First-principles data

An In atom (bonded to 5 O and 1 H; to 5 O without the defect; 2.14 Å from the defect) at an O vacancy holding one H (charge -1; as H on metal; the missing O was bonded to 3 In and 1 Ga; nearest metals Ga at 1.9 Å, In at 2.4 Å, In at 2.6 Å, In at 2.7 Å and In at 3.1 Å) in amorphous In-Ga oxide (In:Ga = 1:1) was studied in r2SCAN meta-GGA (remark: such values missed their lab check, which had only other elements; a learned potential made the glass; it may ionize in a larger cell; metals trap two of the electrons, and in HSE06 such forms are almost never as stable as charge +1; includes a lasting rearrangement of the glass), where its ¹¹⁵In quadrupole coupling C_Q (eQV_zz/h) equals -177 MHz and its asymmetry parameter of the nuclear quadrupole interaction equals 0.28.
Within RPBE//rev-vdW-DF2, the reaction Ir(cod)Cp(g) + 33/2 O2(g) → Ir(s) + 13 CO2(g) + 3/2 H2(g) + 7 H2O(g) (cod: 1,5-cyclooctadiene) (remark: this method missed its lab check, putting depositions too far uphill) is found to have a reaction energy without zero-point or thermal corrections of -67.84 eV, a reaction free energy at 200 °C with each gas at 1 bar of -70.20 eV, a reaction free energy at 300 °C with each gas at 1 bar of -70.72 eV and a reaction free energy at 400 °C with each gas at 1 bar of -71.25 eV.